DFT results

crystal, space group, system, functional, result
EuIrSn2, Cmcm, "(001) surface, 11.2 Å film", GGA-PBEsol, density of states within about 0.2 eV of the Fermi level 1.361 states/eV per atom; spin polarisation near the Fermi level 58.44 %; largest spin moment on one atom 6.754 μB
K₂Li₂HfSe₄, "C2/m, #12", "(010) slab, 4.0 Å thick", N12-SX, computed band gap 3.55 eV